| formula | symmetry | system | theory | surface energy [J/m2] |
|---|---|---|---|---|
| orthorhombic SrAuSn₂(001) surface | Cmcm, no. 63 | terminated by SrAuSn₂ over SrAuSn₂ | r2SCAN meta-GGA | 0.57 |
| ThPtSn | F-43m | (100) surface, ending in half a plane of Pt over ThSn | r2SCAN meta-GGA | 1.27 |